Task: estimate the r2SCAN+rVV10 result for interstitial O in Ge13Sb13Te32 (P1).
Answer: binding energy of one added O atom 1.91 eV, volume that one added O atom takes up 29.3 Å³ and change of the cell's net moment with one O atom added 0.00 μB

Q: What does r²SCAN give for an Oᵢ center in Ge₂NbTi₂ (P4/mbm)?
A: The binding energy of one added O atom is 3.27 eV, the volume that one added O atom takes up is 6.9 Å³ and the change of the cell's net moment with one O atom added is 0.00 μB.

Task: estimate the r2SCAN+rVV10 result for interstitial O in Zn2TeSe (R3m).
Answer: binding energy of one added O atom 0.34 eV, volume that one added O atom takes up 10.7 Å³ and change of the cell's net moment with one O atom added 0.00 μB

Q: What does r²SCAN give for interstitial O in Sc2ZrN3 (Immm)?
A: The binding energy of one added O atom is 0.25 eV, the volume that one added O atom takes up is 12.7 Å³ and the change of the cell's net moment with one O atom added is 0.00 μB.

Task: estimate the r2SCAN+rVV10 result for an Oᵢ center in Cd₂MgSSe₂ (Cmc2₁).
Answer: binding energy of one added O atom 0.78 eV, volume that one added O atom takes up 7.9 Å³ and change of the cell's net moment with one O atom added 0.00 μB

Q: What does GGA-PBEsol give for an Oᵢ center in CMoV (P3m1)?
A: The binding energy of one added O atom is 1.62 eV, the volume that one added O atom takes up is 9.0 Å³ and the change of the cell's net moment with one O atom added is 0.00 μB.

Task: estimate the r²SCAN result for an Oᵢ center in S₃Sc₄Se (Cmmm).
Answer: binding energy of one added O atom 3.29 eV, volume that one added O atom takes up 15.0 Å³ and change of the cell's net moment with one O atom added 0.00 μB

Q: What does r²SCAN give for an Oᵢ center in Bi₆O₁₉Sr₄ (I23) (remark: may include the filling of a band)?
A: The binding energy of one added O atom is -0.17 eV.

Task: estimate the r²SCAN result for an Oᵢ center in AlGa₆La₂ (P-3m1).
Answer: binding energy of one added O atom 3.22 eV, volume that one added O atom takes up 8.0 Å³ and change of the cell's net moment with one O atom added 0.00 μB

Q: What does r²SCAN give for an Oᵢ center in CNb₃ (Pmmn)?
A: The binding energy of one added O atom is 3.30 eV, the volume that one added O atom takes up is 6.1 Å³ and the change of the cell's net moment with one O atom added is 0.00 μB.

Task: estimate the r²SCAN result for an Oᵢ center in C₃TaTi₅ (C2/m).
Answer: binding energy of one added O atom 4.85 eV, volume that one added O atom takes up 0.7 Å³ and change of the cell's net moment with one O atom added 0.00 μB

Task: estimate the r²SCAN result for interstitial O in Hf3Si (P42/n).
Answer: binding energy of one added O atom 4.78 eV, volume that one added O atom takes up 5.1 Å³ and change of the cell's net moment with one O atom added 0.00 μB

Task: estimate the r²SCAN result for interstitial O in AlZr4N3 (P63/mmc).
Answer: binding energy of one added O atom 4.26 eV, volume that one added O atom takes up 1.2 Å³ and change of the cell's net moment with one O atom added 0.00 μB

Q: What does r²SCAN give for interstitial O in Hf3GaC (Cmcm)?
A: The binding energy of one added O atom is 4.55 eV, the volume that one added O atom takes up is 6.5 Å³ and the change of the cell's net moment with one O atom added is 0.00 μB.

Q: What does r²SCAN give for an Oᵢ center in orthorhombic In₂Mo₃O₁₂?
A: The binding energy of one added O atom is -1.06 eV, the volume that one added O atom takes up is -35.5 Å³ and the change of the cell's net moment with one O atom added is 0.00 μB.

Q: What does r²SCAN give for an Oᵢ center in C₇Y₄ (P2₁/c)?
A: The binding energy of one added O atom is 2.86 eV, the volume that one added O atom takes up is 7.8 Å³ and the change of the cell's net moment with one O atom added is 0.00 μB.